Computed values

r²SCAN run on defect chalcopyrite Ga2CdSe4 finished: mass per unit volume = 5.16 g cm⁻³, energy relative to competing phases = -19 meV/atom, energy of cohesion = 3.16 eV per atom [measured: density 5.32 g/cm³ (defect chalcopyrite)]
PBEsol+DMFT at 600 K run on triclinic NiCa2SbO6 (P-1, #2), double counting: following, kelvin: 600 finished: share of the density of states projected onto magnetic ions at the poorer edge of that gap = 45 %
r²SCAN run on trigonal NH4Sn2I5 (P31m, #157) finished: magnetic moment per atom = 0.0 μ_B/atom
PBE run on MgH2P2O5 (P-4) finished: magnetic moment per atom = 0.0 μ_B/atom
HSE06 run on Cu2CdSiS4 (I-42m) finished: computed Eg (direct) = 2.36 eV [measured: Cu2CdSiS4 (orthorhombic, Pmn21): band gap 2.45 eV]
r²SCAN run on cubic TiB4CO6 (F-43m, #216) finished: mass per unit volume = 3.37 g cm⁻³, energy of cohesion = 6.80 eV per atom
r2SCAN+rVV10 run on orthorhombic Ti2HfN3Cl3 (Aea2, #41) finished: magnetic moment per atom = 0.0 μ_B/atom
r2SCANh run on tetragonal LaKF4 (I41/amd, #141) finished: volume = 17 Å^3/atom